rhombohedral WAl5 (R32) by HSE06 -> calculated E_gap 0.0 eV
C8H9NS (P-1) by GW (G₀W₀@r²SCAN) -> calculated E_gap 4.5 eV
monoclinic Mn3Cd11 (C2/m) by PBEsol -> net magnetic moment μ 0.8 μB/atom
monoclinic SnSb2O6 (C2/c) by mBEEF -> formation energy from the elements -1.5 eV atom⁻¹
tetragonal CoZr4N5 (I4/m), alternating spin-up and spin-down (110) planes by PBEsol -> net magnetic moment μ 0.0 μB/atom
triclinic CsH5P2O8 (P-1), +1.5% biaxial strain parallel to (100) by PBEsol -> effective mass of electrons 0.50 mₑ
FeCo3Ag (Cmcm) by PET-OMat-S (machine-learned potential) -> volume per atom 12 Å^3/atom
tetragonal Nb5W4Co (P4/mmm) by N12 (remark: not the ground state; doubtful) -> volume per atom 16 Å^3/atom
rhombohedral Ag7Zr6F31 (R-3), uniaxial strain ∥ [11-20]: -0.5% by DD-r²SCANH -> calculated E_gap 6.7 eV
tetragonal LiCdPS4 (I-4) by LDA -> effective mass of electrons 0.40 mₑ
trigonal Hf2Ni3Si4 (P-3m1) by MACE-MPA-0 (machine-learned potential) -> lowest optical-branch frequency at the BZ center (negative for an imaginary mode) 46.89 cm^-1
tetragonal LiCaBN2 (I-4m2) by PET-OMAD-S (machine-learned potential) -> bulk modulus B0 61 GPa
orthorhombic Cs4Mg2Cd2Sb3As (Fmm2), at 1.5 GPa by TASK -> harmonic average of the effective mass of holes over crystal directions 0.483 mₑ
Rb3TaTe4 (I-43m) by AM05 -> effective mass of electrons 0.80 mₑ
tetragonal Pr2Zr2O5S2 (I4/mmm), at 10 GPa by HSE12 -> largest local spin magnetic moment μ_spin 1.902 Bohr magnetons
cubic Lu2SbTe (Fd-3m) by PET-MAD-S 1.6 (machine-learned potential) -> volume per atom 27 Å^3/atom
trigonal LiSmPd2P2 (P-3m1) by BEEF-vdW -> net magnetic moment μ 0.9 μB/atom
tetragonal Mn6GaGe (P4/mmm), +2% biaxial strain parallel to (100), zero out-of-plane strain by HSE06 -> net magnetic moment μ 1.0 μB/atom
orthorhombic Ti3Pt3Ge2Si (Imm2), -1.6% biaxial strain parallel to (001) by r²SCAN -> harmonic average of the effective mass of holes over crystal directions 0.645 mₑ, energy difference ΔE with respect to the unstrained lattice 6.002 meV/atom, mean in-plane stress (negative in compression) -3.366 GPa
LiGe2P3 (Cc) by PBEsol -> volume per atom 20 Å^3/atom
Hf2Ni4ZnGa (P-3m1), +0.8% uniaxial strain along [1-100] by mBEEF -> density of states within about 0.2 eV of the Fermi energy 0.615 states/eV per atom
Na3ClBr2 (P-3m1) by HSEsol+SOC -> effective mass of electrons 0.34 mₑ
Ti5Ta4Pt (P4/mmm) by MACE-MPA-0 (machine-learned potential) -> formation energy from the elements -0.1 eV atom⁻¹
trigonal CuAuBiSn2 (P3m1) by HSE06 -> lowest optical-branch frequency at the BZ center (negative for an imaginary mode) 47.68 cm^-1
HfTaRu2O8 (C2/m) by MACE-MPA-0 (machine-learned potential) -> bulk modulus B0 200 GPa
Li2MgZnN2 (R3m) by PBEsol -> Debye temperature from elastic constants 742.0 K
tetragonal HfPdAg (I4mm), uniaxial strain ∥ [110]: +0.5% by vdW-DF2 -> volume per atom 19 Å^3/atom
YGe2 (Cmcm) by BEEF-vdW -> calculated E_gap 0.0 eV; vs experiment: YGe2 (phase not stated): band gap = 0 eV (a metal, no gap)
orthorhombic Ba2HfSTe2Se (Immm) by B3PW91 -> calculated smallest valence-to-conduction band gap at the same k-point 1.225 eV
tetragonal W2Mo5 (I4/mmm) by SevenNet-l3i5 (machine-learned potential) (remark: without LO-TO splitting) -> maximum zone-center phonon frequency (no LO-TO splitting) 186 cm^-1
monoclinic Mg4ZnSeTe4 (Cm), +0.75% biaxial strain parallel to (001) by r²SCAN -> effective mass of electrons 0.19 mₑ
Cd2Hg3Te5 (I-4m2) by TASK -> effective mass of electrons 0.04 mₑ